Formula & System & Functional & Remark & Result \\
\hline
adsorbate-free monoclinic HfO$_{2}$(001) surface & ordered monolayer of the thiol C11H24S (R-SH → RS* + H*, R = undecyl, H* on a surface anion), 3.79 molecules per nm², 1 per cell & optB88-vdW on rev-vdW-DF2 geometries & not checked against measurements & reaction energy per molecule (from the uncoated surface and the gas, negative if favourable) -2.77 eV \\
clean anatase TiO$_{2}$(101) surface & ordered monolayer of the carboxylic acid C11H5F17O2 (R-COOH → RCOO* + H*, R = 1H,1H,2H,2H-perfluorodecyl, H* on a surface anion), 2.58 molecules per nm², 1 per cell & r²SCAN+rVV10 on rev-vdW-DF2 geometries & not checked against measurements & reaction energy per molecule (from the uncoated surface and the gas, negative if favourable) -2.33 eV \\
clean α-Al$_{2}$O$_{3}$(0001) surface & ordered monolayer of the phosphonic acid C11H25O3P (R-PO(OH)2 → RPO3H* + H*, R = undecyl, H* on a surface anion), 3.41 molecules per nm², 2 per cell & r²SCAN+rVV10 on rev-vdW-DF2 geometries & not checked against measurements; protons moved, so the layer isn't quite the equation's product; includes a rearrangement of the surface & reaction energy per molecule (from the uncoated surface and the gas, negative if favourable) -4.57 eV \\
clean Ag(111) & ordered monolayer of the thiol C6H5F9S (R-SH → RS* + ½ H2, R = 1H,1H,2H,2H-perfluorohexyl), 2.78 molecules per nm², 1 per cell & r²SCAN+rVV10 on rev-vdW-DF2 geometries & not checked against measurements; without the metal adatoms that real thiolates bind & reaction energy per molecule (from the uncoated surface and the gas, negative if favourable) -1.40 eV \\
bare wurtzite ZnO(10-10) & ordered monolayer of the phosphonic acid C4H11O3P (R-PO(OH)2 → RPO3H* + H*, R = butyl, H* on a surface anion), 3.98 molecules per nm², 2 per cell & rev-vdW-DF2 & not checked against measurements; a proton has passed between the heads, so the equation gives their average form & reaction energy per molecule (from the uncoated surface and the gas, negative if favourable) -3.15 eV; reaction energy per area (from the uncoated surface and the gas, negative if favourable) -12.5 eV/nm² \\
bare TiN(100) & ordered monolayer of the sulfonic acid C12H26O3S (R-SO3H → RSO3* + ½ H2, R = dodecyl), 3.74 molecules per nm², 1 per cell & BEEF-vdW on rev-vdW-DF2 geometries & not checked against measurements & reaction energy per molecule (from the uncoated surface and the gas, negative if favourable) -2.81 eV; work function of the uncoated surface 3.15 eV \\
clean Mo(110) & ordered monolayer of the thiol C4H10S (R-SH → RS* + ½ H2, R = butyl), 3.58 molecules per nm², 1 per cell & r²SCAN+rVV10 on rev-vdW-DF2 geometries & not checked against measurements & reaction energy per molecule (from the uncoated surface and the gas, negative if favourable) -2.95 eV; work function of the uncoated surface 4.76 eV \\
clean Ru(0001) & ordered monolayer of the phosphonic acid C11H25O3P (R-PO(OH)2 → RPO3H* + ½ H2, R = undecyl), 3.97 molecules per nm², 1 per cell & BEEF-vdW on rev-vdW-DF2 geometries & not checked against measurements & reaction energy per molecule (from the uncoated surface and the gas, negative if favourable) -2.20 eV; work function of the uncoated surface 5.23 eV \\
clean Cu(111) & ordered monolayer of the alkyne C6H10 (R-C≡CH → RCC* + ½ H2, R = butyl), 4.55 molecules per nm², 1 per cell & rev-vdW-DF2 & not checked against measurements & reaction energy per molecule (from the uncoated surface and the gas, negative if favourable) -0.92 eV; reaction energy per area (from the uncoated surface and the gas, negative if favourable) -4.2 eV/nm²; work function of the uncoated surface 5.06 eV \\
bare W(110) & ordered monolayer of the sulfonic acid C12H26O3S (R-SO3H → RSO3* + ½ H2, R = dodecyl), 4.72 molecules per nm², 1 per cell & rev-vdW-DF2 & not checked against measurements & reaction energy per molecule (from the uncoated surface and the gas, negative if favourable) -3.43 eV; reaction energy per area (from the uncoated surface and the gas, negative if favourable) -16.2 eV/nm²; work function of the uncoated surface 5.07 eV \\
clean Ta(110) & ordered monolayer of the thiol C2H6S (R-SH → RS* + ½ H2, R = ethyl), 5.21 molecules per nm², 2 per cell & optB88-vdW on rev-vdW-DF2 geometries & not checked against measurements & reaction energy per molecule (from the uncoated surface and the gas, negative if favourable) -2.72 eV \\
α-SiO$_{2}$(0001) (quartz) bearing 9.7 geminal Si-OH groups per nm² & ordered monolayer of the aminosilane C15H35NOSi (O-H* + R-SiMe2(NMe2) → O-SiMe2R* + HNMe2, R = 11-hydroxyundecyl), 2.44 molecules per nm², 2 per cell & BEEF-vdW on rev-vdW-DF2 geometries & not checked against measurements & reaction energy per molecule (from the uncoated surface and the gas, negative if favourable) -1.20 eV \\
clean Pt(111) & ordered monolayer of the thiol C6H6S (R-SH → RS* + ½ H2, R = phenyl), 4.28 molecules per nm², 2 per cell & BEEF-vdW on rev-vdW-DF2 geometries & not checked against measurements & reaction energy per molecule (from the uncoated surface and the gas, negative if favourable) -1.05 eV; work function of the uncoated surface 5.92 eV \\
clean Au(111) & ordered monolayer of the phosphonic acid C12H27O3P (R-PO(OH)2 → RPO3H* + ½ H2, R = dodecyl), 3.92 molecules per nm², 2 per cell & rev-vdW-DF2 & not checked against measurements; without the herringbone reconstruction & reaction energy per molecule (from the uncoated surface and the gas, negative if favourable) -1.32 eV; reaction energy per area (from the uncoated surface and the gas, negative if favourable) -5.2 eV/nm²; work function of the uncoated surface 5.49 eV \\
adsorbate-free monoclinic ZrO$_{2}$($\bar{1}$11) surface & ordered monolayer of the amine C12H27N (R-NH2 → RNH2*, R = dodecyl), 4.51 molecules per nm², 2 per cell & r²SCAN+rVV10 on rev-vdW-DF2 geometries & not checked against measurements & reaction energy per molecule (from the uncoated surface and the gas, negative if favourable) -1.99 eV \\
adsorbate-free monoclinic WO$_{3}$(001) surface & ordered monolayer of the thiol C6H6S (R-SH → RS* + H*, R = phenyl, H* on a surface anion), 3.69 molecules per nm², 2 per cell & r²SCAN+rVV10 on rev-vdW-DF2 geometries & not checked against measurements; protons moved, so the layer isn't quite the equation's product & reaction energy per molecule (from the uncoated surface and the gas, negative if favourable) -1.18 eV \\
clean Rh(111) & ordered monolayer of the thiol C8H18S (R-SH → RS* + ½ H2, R = octyl), 5.36 molecules per nm², 1 per cell & r²SCAN+rVV10 on rev-vdW-DF2 geometries & not checked against measurements & reaction energy per molecule (from the uncoated surface and the gas, negative if favourable) -2.58 eV; work function of the uncoated surface 5.25 eV \\
clean Co(0001) & ordered monolayer of the carboxylic acid C12H24O2 (R-COOH → RCOO* + ½ H2, R = undecyl), 5.44 molecules per nm², 2 per cell & r²SCAN+rVV10 on rev-vdW-DF2 geometries & not checked against measurements & reaction energy per molecule (from the uncoated surface and the gas, negative if favourable) -1.94 eV; work function of the uncoated surface 5.12 eV \\
Si(111) with a full monolayer of atomic H in atop positions & ordered monolayer of the alkene C4H8 (Si-H* + R-CH=CH2 → Si-CH2CH2R*, R = ethyl), 3.13 molecules per nm², 2 per cell & r²SCAN+rVV10 on rev-vdW-DF2 geometries & not checked against measurements & reaction energy per molecule (from the uncoated surface and the gas, negative if favourable) -1.59 eV \\